First-principles data

HSE run on thortveitite-type Ca2As2O7 [#12] finished: theoretical electronic band gap = 5.74 eV
HSE run on CsLiSO4 [P63] finished: theoretical electronic band gap = 7.28 eV
HSE run on LaSrAsTe [#160] finished: theoretical electronic band gap = 1.32 eV
r²SCAN run on HfSrSiO5 [#15] finished: theoretical electronic band gap = 5.34 eV
HSE run on BaK2As2 [#139] finished: theoretical electronic band gap = 0.00 eV
HSE run on LiBC2N4 [#7] finished: theoretical electronic band gap = 6.55 eV
HSE run on Cs2Ca2BrCl5 [I4/mmm] finished: theoretical electronic band gap = 6.39 eV
r2SCAN+U run on Na2VIO7 [Pmna] finished: theoretical electronic band gap = 3.02 eV